First-principles data

* NaCl-type YTe: LDA shear modulus 27 GPa, Young's modulus 73 GPa